First-principles data

At the optB88-vdW//rev-vdW-DF2 level, the loss of one H atom from adsorbed CHC to the Mo(110) surface, leaving C2* and H*, at an oxygen precoverage of 14.3 atoms per nm² (cell cross-section 1.12 nm^2) (remark: the same calculation in rev-vdW-DF2 missed its lab check on clean surfaces' barriers; the surface itself rearranges; the layer rearranges into a higher form than its reference, and a lower one may exist; the search may have missed a lower arrangement of the layer; no saddle, and the path may rise further) shows an activation energy along the proposed path, from the adsorbed reactant of 2.11 eV.